Simulation summary

At the PBEsol level, Sr3CaMgIn3 (R3m, no. 160) shows a D(E) averaged from about 0.4 eV below to about 0.4 eV above E_F of 0.601 states/eV per atom, a G_VRH of 18.80 GPa, an isotropic Young's modulus in the Voigt–Reuss–Hill (VRH) scheme of 46.71 GPa, a Γ-point frequency of the computational cell's topmost phonon branch of 174.5 cm^-1, a mixing enthalpy with respect to R-3m Sr4MgIn3 and R-3m Ca4MgIn3 of 9.676 meV/atom and a ν_VRH of 0.242.
At the r2SCAN level, a (11-20) slab of NaCd4P3 (R-3m, no. 166) (4.3-Å-thick slab) shows a surface energy per unit area of 0.55 J m-2.
According to PBEsol, a (10-10) slab of wurtzite LiBr (P6_3mc, no. 186) (3.6-Å-thick slab) has a calculated electronic band gap of 5.36 eV. Measurements on bulk LiBr (rock salt, Fm-3m) find a band gap of 7.6 eV (mostly low-temperature values).
At the r2SCAN level, a (101) slab of Y2ScTe2 (P4/mbm, no. 127) (12.4-Å-thick slab) shows a vacuum work function of 3.26 eV.
According to PBEsol, Pb_In in AuCu3In (C2/c, no. 15) (on 1 of 6 sublattice sites) has a substitutional energy of 0.98 eV.
At the PBEsol level, Ru_V in beta-Cu3V2O8 (on 1 of 4 sublattice sites) (remark: not the ground state; doubtful) shows a substitutional energy of 5.16 eV.
At the r2SCAN level, S_Mo⁰ (site 3 of 3) in a sheet of Ta2Mo3S10 (30 atoms per supercell) shows a vacuum work function of 5.87 eV.
At the LDA level, Te substituting for P in Y4AsPSe2 (P2/m) (1 in 4) shows a D(E) averaged from about 0.4 eV below to about 0.4 eV above E_F of 0.343 states/eV per atom.
At the r2SCAN+rVV10 level, a neutral vanadium antisite on the chromium site in V6CrGe (Pm-3, no. 200) (32-atom host supercell, chemical potentials taken from the elemental phases) shows a defect formation energy of -0.20 eV.
According to HSE12, a (101) slab of HfTi2Zn3 (P4/mmm, no. 123) (12.0-Å-thick slab) has a calculated electronic band gap of 0.00 eV.
According to r2SCAN, V_Y⁰ (7-fold site) in Y2CuSe (P2_1/m, no. 11) (32 atoms per supercell) has an avg. 1NN radial relaxation around the defect (+ outward, − inward) of -0.014 Å and a maximum host-atom displacement Δr_max of 0.180 Å.
At the SevenNet-0 (machine-learned potential) level, Pb2MgF6 (Fmmm, no. 69) shows a V/N of 14.2 Å³/atom.